Computed values

Calculations on LaAsO₄ (space group I4₁/amd, #141) (-1% biaxial strain in the (001) plane) with HSEsol yield a calculated minimum direct energy gap of 6.026 eV.
With DFT (r2SCAN), we obtain for SrCaIn2Al2Te8 (space group P422) a harmonic average of the effective mass of holes over crystal directions of 0.566 m0, a shear modulus (VRH average) of 14.43 GPa, an isotropic Young's modulus in the Voigt–Reuss–Hill (VRH) scheme of 36.43 GPa, a single-crystal elastic constant C11 of 37.24 GPa and a single-crystal elastic constant C12 of 20.40 GPa.
Calculations on Au₂AgSn₆ (space group C2/m, #12) with DFT (r2SCAN) yield a volume per atom of 24.2 Å³ per atom.
With hybrid DFT (HSE06), we obtain for K₂SnSeTe (space group P2₁/m, #11) (remark: doubtful) an onset energy of strong light absorption (abs. coeff. 10/μm) of 1.893 eV and a R at 589 nm of 35.13 %.
With DFT (r2SCAN), we obtain for UCu₂Sn₂ (space group P4/nmm, #129) an electronic DOS in a window of about ±0.2 eV centered on the Fermi energy of 0.869 states/eV per atom, a spin polarisation in the vicinity of the Fermi level of 60.05 % and a highest spin moment of any atom of 2.514 μ_B.
Experiment gives RuP4 (r, CdP4 type, P21/c) a band gap of 0.38 eV (powder, 300 to 500 K, thermal gap, twice the resistivity activation energy, resistivity vs temperature). Calculations on RuP₄ (space group C222₁, #20) with BLYP yield a calculated minimum direct energy gap of 1.166 eV.
With PET-OMat-S (machine-learned potential), we obtain for TiRu₇ (space group Fm3̄m, #225) a ΔHf of -0.05 eV/atom.
With DFT-PBEsol, we obtain for Zr₃PtNiCuAl₃ (space group P6̄, #174) a single-crystal elastic constant C33 of 183.5 GPa, a single-crystal elastic constant C44 of 98.72 GPa, a Hill-averaged Poisson ratio of 0.309, a longitudinal wave velocity of the polycrystalline aggregate of 5.585 km s⁻¹, an aggregate shear-wave velocity VS of 2.939 km s⁻¹ and a ΘD (elastic) of 385.1 K.